| Compound | System | Functional | Remark | Result |
|---|---|---|---|---|
| a-ZrO<sub>2</sub>/a-Al<sub>2</sub>O<sub>3</sub> interface with a nearby oxygen vacancy | within non-crystalline Al<sub>2</sub>O<sub>3</sub>, 0.1 Å from interface no. 1 | TASK | one site in one model; a metastable level in HSE06; a nearby site is lower; a lower state of another sort isn't counted; the same calculation in HSE06 missed its lab check | ε(0/-1) − E<sub>VBM</sub>, a-ZrO<sub>2</sub> 4.07 eV |
| a-ZrO<sub>2</sub>/a-SiO<sub>2</sub> interface with a nearby oxygen vacancy | site in the amorphous SiO<sub>2</sub> film, 4.1 Å off interface 2, CN = 2 (Si) | TASK | one site in one model; a metastable level in HSE06; the same calculation in HSE06 missed its lab check | ε(+1/0) − E<sub>VBM</sub>, a-ZrO<sub>2</sub> 1.14 eV |